First-principles data

According to rev-vdW-DF2 with HSE06 band edges, vanadium (V, which isn't a vacancy) on Al's site in GaAl7N8 [Cm] (an ordered alloy, on the 4b site with 4 N neighbours at a mean 1.89 Å, with the pure elements as reservoirs) (remark: not checked against measurements) has a formation energy with Fermi level in mid gap of 2.41 eV and a most stable charge with Fermi level in mid gap of 1 e. At the LC-ωPBE-D3(BJ)/SMD//B3LYP-D4 with no outer waters and a literature proton hydration energy level, the deprotonation of [Co(C$_{5}$H$_{7}$O$_{2}$)(H$_{2}$O)$_{4}$]²⁺ in water to give [Co(C$_{5}$H$_{7}$O$_{2}$)(OH)(H$_{2}$O)$_{3}$]⁺ and H⁺ (ligand, in any protonation state: acetylacetonate) (remark: the same calculation in ωB97M-V/SMD missed its lab check; the method's mean absolute error on like measurements is 4.1 log units) shows a pKa at 25 °C of 1.2. At the one-shot HSE06 on r2SCAN+rVV10 orbitals and geometries level, a slab model of the tetragonal Hf$_{0.5}$Zr$_{0.5}$O$_{2}$ (101) surface (P42/nmc, free-standing, 3 cation layers) (hkl for a 3.6 × 3.6 × 5.2 Å cell, Hf/Zr planes alternating, 4 × (O → 2 F) per face per 45 Å²) (remark: not checked against measurements; it may have no barrier to the lower form; only metastable; the k-mesh can miss a band edge) shows an electron affinity (from the bulk band edge, face with the higher vacuum level) of 5.14 eV and an electron affinity (from the bulk band edge, face with the lower vacuum level) of 5.08 eV. According to PBEsol on rescaled r2SCAN geometries, the C-C pair (interstitial C) in cubic cobalt [Fm$\bar{3}$m, #225] (3.72 Å pair in a 108-site cell, 6 Co in the first shell of each C, 1 host atom common to both) (remark: not checked against measurements) has a binding energy (positive if they attract) of -0.197 eV.